Crystal & Case & Theory & Remark & Result \\
\hline
Ge dangling bond backed by Ge_2O, with added NH2, in the interface region of Al2O3 on a Ge(001) substrate & top interface Al2O3/Ge(001), no. 1, 0.8 Å on the Ge side & r²SCAN & one site in one model; shallow levels aren't counted; a lower structure may be missing; the passivant also bonds to other atoms & stable charge across the gap of Ge 0.00 e \\
gas-phase proton-transfer reaction MoO(OH)2Cl2 + H2O → MoO(OH)3Cl + HCl & - & transition-state theory with Eckart tunneling on r2SCAN-D4//ωB97X-D3(BJ) & the same calculation in ωB97M-V missed its lab check on rates & log10 of the rate constant in cm³ molecule⁻¹ s⁻¹ (100 °C, high-pressure limit) -13.6; log10 of the rate constant in cm³ molecule⁻¹ s⁻¹ (200 °C, high-pressure limit) -13.6; log10 of the rate constant in cm³ molecule⁻¹ s⁻¹ (300 °C, high-pressure limit) -13.6; log10 of the rate constant in cm³ molecule⁻¹ s⁻¹ (400 °C, high-pressure limit) -13.6 \\
OH-terminated m-ZrO2(-111) (4.5 bridging OH nm⁻²) & surface O atom (bonded to H and Zr, and to Hf of the adsorbate; donating an H bond to O; 0.9 Å above the adsorbate-free surface's top heavy atom) beside reacted HfCp2Cl2 (split into C10H10ClHf (on O) and Cl (on Zr)), at a coverage of 0.75/nm² & HSE06 ΔSCF on r2SCAN+rVV10 geometries & its lab check passed, but had no case like this; other products may be lower & core-level O 1s binding energy (from the vacuum level of the adsorbate-free surface, calibrated to one measured line) 536.32 eV; core-level O 1s binding-energy shift (relative to the substrate's own line) 1.68 eV \\
RuH2(PF3)(a) → RuH(PF3)(a) + H(a) on RuAl(110)-Al/Ru & - & harmonic transition-state theory on r2SCAN+rVV10//rev-vdW-DF2 & the same calculation in rev-vdW-DF2 missed its lab check on barriers; a ligand is bound by another atom than usual; the energy of spin polarization is rev-vdW-DF2's; the slab's lower magnetic state isn't used & log10 of the forward rate constant in s⁻¹ (200 °C) 12.2; log10 of the forward rate constant in s⁻¹ (300 °C) 12.4; log10 of the forward rate constant in s⁻¹ (400 °C) 12.6; log10 of the backward rate constant in s⁻¹ (300 °C, per site at unit coverages) 8.6 \\